DFT results

Ag3Ge (Pm-3m, No. 221) by DFT (LDA) -> average DOS within approximately ±0.2 eV of the Fermi level 0.305 states/eV per atom, mean Fermi velocity ⟨vF⟩ 10.66 10⁵ m/s, VRH shear modulus G 27.88 GPa, modulus of elasticity (Hill average) 77.77 GPa, second-order elastic constant C11 147.8 GPa, second-order elastic constant C12 110.8 GPa